{"compound": "cubic Mg3ZnPo4", "space_group": "P-43m", "method": "r²SCAN+rVV10", "conduction-band effective mass [m₀]": 0.10}
{"compound": "m-Ni4B3", "method": "r2SCAN", "heat of formation [eV atom⁻¹]": -0.3, "lab value": "Ni4B3 (orthorhombic, Pnma): formation enthalpy = -179.1 kJ/mol (298 K)"}
{"compound": "Ba2SrSc2O6", "space_group": "I4/mmm", "method": "r2SCAN", "elastic modulus c11 [GPa]": 179, "elastic modulus c12 [GPa]": 102, "elastic modulus c13 [GPa]": 58.4, "elastic modulus c33 [GPa]": 167, "elastic modulus c44 [GPa]": 42.1, "elastic modulus c66 [GPa]": 93.1}
{"compound": "hexagonal Cr3GaC2", "space_group": "P63/mmc", "method": "r2SCAN", "bulk modulus [GPa]": 150}